| compound | space group | functional | average volume per atom [Å3/atom] |
|---|---|---|---|
| In2Al3N5 | C2 | PBEsol | 12.2 |